DFT results

Calculations on LaBr₂I in Cmcm with hybrid DFT (HSE06) (remark: doubtful: it relaxed to a cell whose proportions differ from the given one's by over 8%) yield an elastic Debye temperature of 104.9 K.
Calculations on Ba2SbH in P4/nmm with DFT (PBEsol) yield an elastic Debye temperature of 210.8 K.
With Hartree-Fock, we obtain for Ca₂SrWO₆ in C2/m an elastic Debye temperature of 432.5 K.
Calculations on La₃Fe₂Au₂ in C2/m with PET-OMat-S (machine-learned potential) yield an elastic Debye temperature of 176.1 K.